PBE0-D3(BJ) on r2SCAN+rVV10 geometries predicts that the reaction Zn-O + H2O → Zn-OH + H-O of one molecule with one Zn-O bond in InGaZnO4 in the amorphous state (one typical site: 1.89 Å bond, attacked Zn with 4 O neighbors, leaving O with 2 Ga and 1 Zn neighbors, angles to the bond 114° and 128°) (remark: not checked against measurements; a learned potential made the glass; other bonds change too; the search is unsure in glasses with a metal) has a pre-reaction complex (PRC) formation energy from the free gas molecule and the empty glass host of -0.13 eV.